DFT results

r2SCAN+rVV10 run on 6-atom Cu cluster on the bare TiN(100) surface, energetically preferred flat adsorption geometry (remark: the flat form isn't level) finished: min. d(Cu–Cu), intracluster = 2.33 Å, distance to the nearest surface N atom = 1.92 Å, sum of the Bader charges of the cluster atoms = -0.39 e, net Hirshfeld spin moment of the cluster = 0.0 μB, cluster/support interaction energy with the isolated cluster kept at its adsorbed geometry (positive for attraction) = 6.92 eV
r2SCAN+rVV10 run on 5-atom Cu cluster on α-cristobalite SiO2(101) with 4.9 Cl per 100 Å², energetically best mounded or standing shape finished: min. d(Cu–Cu), intracluster = 2.28 Å, distance to the nearest surface Cl atom = 2.26 Å, sum of the Bader charges of the cluster atoms = 0.02 e, net Hirshfeld spin moment of the cluster = 0.8 μB, cluster/support interaction energy with the isolated cluster kept at its adsorbed geometry (positive for attraction) = 1.54 eV
r2SCAN+rVV10 run on a 3-atom Cu cluster on Si(100)-(2×1), with one Cl on each dimer atom, lowest flat-lying form (remark: an atom lies within the surface; the flat form isn't level) finished: min. d(Cu–Cu), intracluster = 2.36 Å, distance to the nearest surface Si atom = 2.40 Å, sum of the Bader charges of the cluster atoms = 0.46 e, net Hirshfeld spin moment of the cluster = 0.0 μB, cluster/support interaction energy with the isolated cluster kept at its adsorbed geometry (positive for attraction) = 4.37 eV